First-principles data

At the r2SCAN-L level, InAlP2 (I-42d) shows a volume of 22.8 Å³ per atom.